| Crystal | Case | Theory | Average distance from chromium to the nitrogen donor in the ligand's ring [angstrom] | Mean chromium–oxygen distance for coordinated OH⁻ [angstrom] | Mean Cr–O(aqua) distance [angstrom] | Number of solute–outer water hydrogen bonds with the solute as donor | no. of H-bonds accepted from outer H₂O |
|---|---|---|---|---|---|---|---|
| aqueous species Cr(C₂H₃N₃)(OH)(H₂O)₄²⁺ | octahedral, quartet, ligand bound by 1 ring N, protonated at ring N; ligand, in any protonation state: 1,2,4-triazole | B3LYP-D4/C-PCM with 12 explicit outer waters | 2.056 | 1.910 | 2.031 | 8 | 3 |